DFT results

* Al2Se2Te (I41md), Bi-on-Se substitution, 1 in 16: DFT (PBEsol) net spin moment of the cell 1 μB, largest spin moment on one atom 0.159 μB
* SnPt6Co (P4/mmm), neutral Co-on-Sn antisite defect, 32-atom cell: DFT (r2SCAN) (remark: doubtful) net spin moment of the cell 3.439 μB
* HfTiCrN3 (P3m1), neutral missing Cr atom, 24-atom cell: M06-SX (remark: not the ground state; doubtful) net spin moment of the cell 6 μB, largest spin moment on one atom 2.757 μB
* Li2O (Pnma), Re substituting for Li (3-fold site), 12.5% Re: DFT-LDA net spin moment of the cell 0.086 μB, largest spin moment on one atom 0.048 μB